DFT results

Compound & Space group & Method & Remark & Result \\
\hline
ε-VO$_5$P & Cc, #9 & r2SCAN & signs depend on the cell's orientation & piezoelectric coefficient d$_{11}$ 3.8 pC/N; piezoelectric coefficient d$_{12}$ -3.5 pC/N; piezoelectric coefficient d$_{13}$ 4.4 pC/N; piezoelectric coefficient d$_{15}$ 11.8 pC/N; piezoelectric coefficient d$_{24}$ 1.7 pC/N; piezoelectric coefficient d$_{26}$ 0.3 pC/N \\
HgAsP & R3m & r2SCAN+rVV10 and r2SCAN & signs depend on the cell's orientation & piezoelectric coefficient d$_{15}$ -2.5 pC/N; piezoelectric coefficient d$_{22}$ 1.2 pC/N; piezoelectric coefficient d$_{31}$ -0.4 pC/N; piezoelectric coefficient d$_{33}$ 2.9 pC/N \\
NiGeTaO6 & P42nm & r2SCAN+U and HSE06 & signs depend on the cell's orientation & piezoelectric coefficient d$_{15}$ 4.6 pC/N; piezoelectric coefficient d$_{31}$ 0.5 pC/N; piezoelectric coefficient d$_{33}$ 0.0 pC/N \\
CrSr$_3$SbO$_7$ & I4mm, #107 & r2SCAN+U and HSE06 & signs depend on the cell's orientation & piezoelectric coefficient d$_{15}$ -5.3 pC/N; piezoelectric coefficient d$_{31}$ 0.3 pC/N; piezoelectric coefficient d$_{33}$ -3.8 pC/N \\